Task: estimate the optB88-vdW//rev-vdW-DF2 result for the reaction Pt(cyclo[CCHCHCHCH])(CH3)3* → Pt(CH3)3* + cyclo[CCHCHCHCH]* on Si-terminated PtSi(011) (axes b < a < c) (remark: the same calculation in rev-vdW-DF2 missed its lab check).
Answer: E_TS − E_IS, with the adsorbed reactant as initial state 0.73 eV

Q: What does rev-vdW-DF2 give for the reaction SiI3N(CH3)2* → N(CH3)2* + SiI3* on Si-terminated tetragonal MoSi2(112) (remark: this method missed its lab check; only an estimate, as no saddle converged; further bonds break past the saddle)?
A: The E_TS − E_IS, with the adsorbed reactant as initial state is 0.59 eV and the transition-state energy relative to the gas-phase reactant is -0.59 eV.

Q: What does r2SCAN+rVV10//rev-vdW-DF2 give for the elementary step HCOOH* → HCO* + OH* over Ru(0001) in the presence of 9.8 preadsorbed CO species per nm² (surface cell area 1.02 nm²) (remark: the same calculation in rev-vdW-DF2 missed its lab check on clean surfaces' barriers; the barrier may be too high, as the path starts above the reactants' lowest state)?
A: The E_TS − E_IS, with the adsorbed reactant as initial state is 1.06 eV, the reverse activation energy relative to the separately adsorbed products is 1.12 eV and the change in apparent activation energy relative to the clean surface, both measured from the gas phase is 0.44 eV.

Q: What does rev-vdW-DF2 give for the reaction Al(CH3CH(CH2)CH3)3Cl* → Al(CH3CH(CH2)CH3)2Cl* + CH3CH(CH2)CH3* on Al-terminated θ-CuAl2(001) (remark: this method missed its lab check; only an estimate, as no saddle converged)?
A: The E_TS − E_IS, with the adsorbed reactant as initial state is 0.38 eV.

Q: What does RPBE//rev-vdW-DF2 give for the reaction Ta(N(CH3)2)(NH2)* → Ta(N(CH3)2)* + NH2* on N-terminated ε-TaN(10-11)?
A: The E_TS − E_IS, with the adsorbed reactant as initial state is 0.79 eV.

Task: estimate the r2SCAN+rVV10//rev-vdW-DF2 result for the reaction Al(CH3)2Cl2* → Al(CH3)Cl2* + CH3* on Al/Sc-terminated Al3Sc(111) (remark: the same calculation in rev-vdW-DF2 missed its lab check; a lower path, on which other bonds change too, may exist; only an estimate, as no saddle converged).
Answer: E_TS − E_IS, with the adsorbed reactant as initial state 0.83 eV

Task: estimate the rev-vdW-DF2 result for the reaction cyclo[CH(Si)CHCHCHCH]* → (Cp)* + Si* on Si-terminated ZrSi2(021) (axes c < a < b) (remark: this method missed its lab check; the saddle has no imaginary mode on a rigid slab).
Answer: E_TS − E_IS, with the adsorbed reactant as initial state 0.29 eV

Task: estimate the r2SCAN+rVV10//rev-vdW-DF2 result for the CH3CH(CH3)CH(CH3)CH3* → CH3CH(CH3)C(CH3)CH3* + H* step on ruthenium/silicon-terminated CsCl-type RuSi(110) (remark: the same calculation in rev-vdW-DF2 missed its lab check; the barrier may be too low, as DFT didn't follow the whole path).
Answer: E_TS − E_IS, with the adsorbed reactant as initial state 1.43 eV and transition-state energy relative to the gas-phase reactant 0.72 eV

Task: estimate the optB88-vdW//rev-vdW-DF2 result for the reaction Hf(N(CH3)2)3N* → Hf(N(CH3)2)3* + N* on Hf/N-terminated HfN(100) (remark: the same calculation in rev-vdW-DF2 missed its lab check; the program warned about an electronic state).
Answer: E_TS − E_IS, with the adsorbed reactant as initial state 2.94 eV

Task: estimate the RPBE//rev-vdW-DF2 result for the reaction Mo((CH3)3CN)2(N(CH3)2)2* → Mo((CH3)3CN)(N(CH3)2)2* + (CH3)3CN* on Mo(110).
Answer: E_TS − E_IS, with the adsorbed reactant as initial state 0.21 eV and transition-state energy relative to the gas-phase reactant -0.22 eV

Task: estimate the rev-vdW-DF2 result for the reaction Co(cyclo[C(CHCH3)CHCHCHCH])* → Co* + cyclo[C(CHCH3)CHCHCHCH]* on Co(0001) (remark: this method missed its lab check).
Answer: E_TS − E_IS, with the adsorbed reactant as initial state 0.20 eV

Task: estimate the RPBE//rev-vdW-DF2 result for SiClCH3* dissociation into CH3* and SiCl* on Cu(111).
Answer: E_TS − E_IS, with the adsorbed reactant as initial state 1.32 eV

Q: What does RPBE//rev-vdW-DF2 give for the decomposition of surface-bound SiH2N(CH3)2 to surface-bound SiHN(CH3)2 and hydrogen adatom on W(110) (remark: the top lies below the separated reactants or products)?
A: The E_TS − E_IS, with the adsorbed reactant as initial state is -0.28 eV.

Q: What does optB88-vdW//rev-vdW-DF2 give for the reaction C2H5* → CH3* + CH2* on Al-terminated RuAl(100) (remark: the same calculation in rev-vdW-DF2 missed its lab check)?
A: The E_TS − E_IS, with the adsorbed reactant as initial state is 2.29 eV.

Q: What does optB88-vdW//rev-vdW-DF2 give for the decomposition of surface-bound CH2CN to surface-bound CHCN and hydrogen adatom on Ni(111) (remark: the same calculation in rev-vdW-DF2 missed its lab check)?
A: The E_TS − E_IS, with the adsorbed reactant as initial state is 0.93 eV.

Task: estimate the RPBE//rev-vdW-DF2 result for the reaction AlF2I* → AlFI* + F* on Al/Ir-terminated IrAl(110) (remark: a pose with a barely broken bond is lower).
Answer: E_TS − E_IS, with the adsorbed reactant as initial state 0.95 eV

Q: What does r2SCAN+rVV10//rev-vdW-DF2 give for the reaction HCl* → Cl* + H* on Ni/Si-terminated NiSi(111) precovered with 2.6 Si per nm² (surface cell area 1.16 nm²) (remark: the same calculation in rev-vdW-DF2 missed its lab check on clean surfaces' barriers)?
A: The E_TS − E_IS, with the adsorbed reactant as initial state is 0.19 eV, the reverse activation energy relative to the separately adsorbed products is 1.72 eV, the transition-state energy relative to the gas-phase reactant is -0.06 eV and the change in apparent activation energy relative to the clean surface, both measured from the gas phase is 0.22 eV.

Q: What does r2SCAN+rVV10//rev-vdW-DF2 give for the reaction SiCl2F* → SiClF* + Cl* on Si-terminated IrSi(011) (axes b < a < c) (remark: the same calculation in rev-vdW-DF2 missed its lab check)?
A: The E_TS − E_IS, with the adsorbed reactant as initial state is 0.01 eV.

Q: What does r2SCAN+rVV10//rev-vdW-DF2 give for loss of one H atom from adsorbed CHCHNH2 to the surface, forming CHCHNH* and H*, on Si-terminated NiSi2(111) (remark: the same calculation in rev-vdW-DF2 missed its lab check)?
A: The E_TS − E_IS, with the adsorbed reactant as initial state is 0.80 eV.

Task: estimate the optB88-vdW//rev-vdW-DF2 result for loss of one I atom from adsorbed AlBrI3 to the surface, forming AlBrI2* and I*, on Al-terminated Al3Ti(110) (remark: the same calculation in rev-vdW-DF2 missed its lab check).
Answer: E_TS − E_IS, with the adsorbed reactant as initial state 0.78 eV

Task: estimate the RPBE//rev-vdW-DF2 result for the reaction H2O2* → 2 OH* on Rh(111) (remark: the saddle is mainly another motion than the bond's breaking).
Answer: E_TS − E_IS, with the adsorbed reactant as initial state 0.10 eV and transition-state energy relative to the gas-phase reactant 0.03 eV

Task: estimate the rev-vdW-DF2 result for the reaction Nb(CH3)2* → Nb(CH3)* + CH3* on Si-terminated NbSi2(10-12) (remark: this method missed its lab check; a bond is so stretched that an adsorbate may be little more than its pieces).
Answer: E_TS − E_IS, with the adsorbed reactant as initial state 0.12 eV

Task: estimate the rev-vdW-DF2 result for the elementary step COOH* → CO* + OH* on the Mo/N termination of β-Mo2N(001) (remark: this method missed its lab check).
Answer: E_TS − E_IS, with the adsorbed reactant as initial state 0.17 eV

Task: estimate the RPBE//rev-vdW-DF2 result for the reaction Al(CH3)3* → Al(CH3)2* + CH3* on Al/Ni-terminated NiAl(110) precovered with 3.7 (Cp) per nm² (surface cell area 1.64 nm²) (remark: it may split as it lands; the barrier may be too high, as the path starts above the reactants' lowest state; the saddle has no imaginary mode on a rigid slab; the saddle is mainly another motion than the bond's breaking; the reactant is unbound in this method, so this means little).
Answer: E_TS − E_IS, with the adsorbed reactant as initial state 1.83 eV

Task: estimate the r2SCAN+rVV10//rev-vdW-DF2 result for decomposition of surface-bound COH to surface OH and a C adatom on Si-terminated tetragonal WSi2(112) (remark: the same calculation in rev-vdW-DF2 missed its lab check; the surface itself rearranges).
Answer: E_TS − E_IS, with the adsorbed reactant as initial state 1.07 eV

Q: What does rev-vdW-DF2 give for the bond scission of adsorbed SiClCH3 that gives CH3* and SiCl* on Si-terminated C54-type TiSi2(111) (remark: this method missed its lab check)?
A: The E_TS − E_IS, with the adsorbed reactant as initial state is 1.29 eV.

Q: What does optB88-vdW//rev-vdW-DF2 give for loss of one I atom from adsorbed AlHI to the surface, forming AlH* and I*, on Al-terminated Al3Ta(110) (remark: the same calculation in rev-vdW-DF2 missed its lab check)?
A: The E_TS − E_IS, with the adsorbed reactant as initial state is 0.39 eV.

Task: estimate the rev-vdW-DF2 result for the reaction CHCC* → CHC* + C* on Ir(211) (remark: this method missed its lab check).
Answer: E_TS − E_IS, with the adsorbed reactant as initial state 1.08 eV

Task: estimate the RPBE//rev-vdW-DF2 result for the reaction Ti(N(CH3)2)* → Ti(CH3NCH2)* + H* on N/Ti-terminated TiN(100) (remark: the barrier may be too low, as DFT didn't follow the whole path; the top lies below the separated reactants or products).
Answer: E_TS − E_IS, with the adsorbed reactant as initial state 0.46 eV

Task: estimate the r2SCAN+rVV10//rev-vdW-DF2 result for the reaction Al(CH3)Cl* → Al(CH3)* + Cl* on Al/Rh-terminated RhAl(110) (remark: the same calculation in rev-vdW-DF2 missed its lab check).
Answer: E_TS − E_IS, with the adsorbed reactant as initial state 0.03 eV

Q: What does optB88-vdW//rev-vdW-DF2 give for AlH(CH3)2* → AlH(CH3)* + CH3* on the Al-terminated γ-TiAl (110) surface (remark: the same calculation in rev-vdW-DF2 missed its lab check; only an estimate, as no saddle converged)?
A: The E_TS − E_IS, with the adsorbed reactant as initial state is 0.29 eV and the transition-state energy relative to the gas-phase reactant is -1.21 eV.

Task: estimate the r2SCAN+rVV10//rev-vdW-DF2 result for loss of one Cl atom from adsorbed SiBrCl to the surface, forming SiBr* and Cl*, on Si-terminated Mo3Si(110) (remark: the same calculation in rev-vdW-DF2 missed its lab check).
Answer: E_TS − E_IS, with the adsorbed reactant as initial state 0.54 eV